crystal	case	theory	remark	Zn 2p3/2 core ionization energy (relative to the vacuum level of the surface with no adsorbate, calibrated using one experimental peak) [eV]
hydroxylated wurtzite ZnO(0001) (5.6 bridging OH/nm²)	surface Zn atom (bonded to 3 O, and to S of the adsorbate; 1.4 Å below the adsorbate-free surface's top heavy atom) beside intact adsorbed H2S, adsorbed at an areal density of 0.92/nm²	r2SCAN ΔSCF on r2SCAN+rVV10 geometries	its lab check passed, but had no case like this; the slab has an unscreened polarization field; the slab's own field lowers the top's lines by roughly 0.2 eV against the substrate's; its calibration, in a metal, may not carry over; at best metastable, as a reacted form is lower; a bond of the surface opens	1024.52